DFT results

- amorphous In-Ga-Zn oxide (In:Ga:Zn = 1:4:1), O atom (bonded to 2 Ga and 1 Zn; 2.88 Å from the defect) at interstitial H (charge -1; as H on metal; nearest metals Ga at 1.6 Å, Zn at 2.4 Å, Ga at 2.8 Å, Zn at 2.9 Å and Ga at 3.0 Å): r2SCAN meta-GGA (remark: such values missed their lab check; a learned potential made the glass; usually not the lowest form at this charge) ¹⁷O quadrupole coupling C_Q (eQV_zz/h) 5.20 MHz, EFG asymmetry parameter η 0.39